Simulation summary

| Compound | Space group | System | Theory | Remark | Result |
|---|---|---|---|---|---|
| Pb8S7Se | Cmmm, No. 65 | neutral lead interstitial (Pb_i), 32-atom cell, from the pure elements | PBEsol | - | formation energy 2.9 eV |
| MnC2O6 | R-3, No. 148 | nanosheet, 1 layer | HISS | - | mean electron effective mass 5.51 electron masses |
| Ca2Pd3AgSb4 | C222, No. 21 | zinc substitutional on palladium (Zn_Pd) (5-fold site), 1 in 9 | r2SCAN | - | lattice constant a 6.454 Å; lattice constant b 6.437 Å; lattice constant c 11.20 Å; mean distance from the doped site to its 5 nearest neighbours 2.728 Å; change in volume per atom 0.763 % |
| In7P3As4 | Imm2, No. 44 | neutral arsenic antisite on the indium site (As_In) (site 2 of 4), 28-atom cell, from the pure elements | PBEsol | - | formation energy 1.6 eV |
| Hg4Zn3Cd3S6Te4 | Cm, No. 8 | - | r2SCAN | - | density 6.192 g/cm³; mean distance to the nearest neighbour 2.514 Å; lattice constant a 35.04 Å; lattice constant b 4.226 Å; lattice constant c 7.396 Å; β of the conventional cell 93.52 ° |
| alpha-Sn | Fd-3m, No. 227 | selenium substitutional (Se_Sn), 1 in 32 | PBEsol | doubtful: the average over energy may be far from the value at the Fermi level itself, and can even change the other way | density of states within about 0.4 eV of the Fermi level 0.200 states/eV per atom |
| In4GaAlN6 | R3, No. 146 | oxygen substitutional on nitrogen (O_N) (next to 4 In), 1 in 12 | vdW-DF-cx | doubtful: it includes the strain energy of another functional's geometry | substitution energy -1.9 eV |
| WCoNi2(100) slab | I4/mmm, No. 139 | 7.0 Å film | HSE06 | doubtful: the cells may be in different spin or electronic states, so their differences needn't come from the stated change | density of states within about 0.2 eV of the Fermi level 0.428 states/eV per atom |
| GaAlNP | P3m1 | (11-20) surface, 7.0 Å film | WC | doubtful: it includes the strain energy of another functional's geometry | surface energy 0.5 J/m² |
| CaCo2BP | I4mm, No. 107 | palladium substitutional on cobalt (Pd_Co), 1 in 10 | AM05 | - | density of states within about 0.4 eV of the Fermi level 0.462 states/eV per atom |
| MgIr2Zn6 | - | (11-20)-oriented film, about 7 Å thick ({10-10} on the underlying hexagonal axes) | HSE06 | doubtful | density of states within about 0.2 eV of the Fermi level 0.257 states/eV per atom |
| Ir2Ni | Immm | (100) surface, 12.1 Å film | PBEsol | - | surface energy 3.1 J/m² |
| BaRh2Zn | R-3m | - | HSE06 | - | density of states within about 0.2 eV of the Fermi level 0.327 states/eV per atom; mean Fermi velocity 5.142 10⁵ m/s |
| AuInSb | P3m1, No. 156 | neutral indium vacancy defect (v_In), 27-atom cell | PBEsol | - | density of states within about 0.4 eV of the Fermi level 0.492 states/eV per atom |
| WRh3 | P63/mmc | (10-11) surface, 6.4 Å film | r2SCAN | - | density of states within about 0.2 eV of the Fermi level 1.126 states/eV per atom |
| Na3TaS4(100) slab | I-42m, No. 121 | 12.3 Å film | HSE06 | - | mean distance to the nearest neighbour 2.425 Å; distance between the film's outermost nuclei 11.56 Å; shortest distance between two atoms 2.244 Å |
| Pd2AuSnSb | P3m1 | - | r2SCAN | - | density of states within about 0.4 eV of the Fermi level 0.371 states/eV per atom |
| Sr6Pt2Au | P-31m, No. 162 | - | SOGGA | - | computed band gap 0.0 eV |
| Ba2Au5Ag5 | Pmmm, No. 47 | - | PBEsol | - | bulk modulus 86 GPa |
| ReB2-type RuB2(10-10) slab | - | 10.0 Å film | MGGAC | doubtful | density of states within about 0.2 eV of the Fermi level 0.347 states/eV per atom |
| Sc5Se4S | I4/m, No. 87 | - | HSE06 | doubtful: the average over energy may be far from the value at the Fermi level itself, and can even change the other way | density of states within about 0.4 eV of the Fermi level 0.350 states/eV per atom |
| ScMnAl | Imma, No. 74 | neutral manganese antisite on the aluminum site (Mn_Al), 36-atom cell | HSE06 | - | density of states within about 0.4 eV of the Fermi level 0.580 states/eV per atom; spin polarisation near the Fermi level -30.86 %; net spin moment of the cell 41.09 μB; largest spin moment on one atom 3.781 μB |
| Zr2InN | P63/mmc | W substituting for Zr, 1 in 16 | HSE06 | - | density of states within about 0.4 eV of the Fermi level 0.330 states/eV per atom |
| MnIr3(111) slab | Pm-3m, No. 221 | 4.4 Å film | r2SCAN+SOC | - | computed band gap 0.0 eV |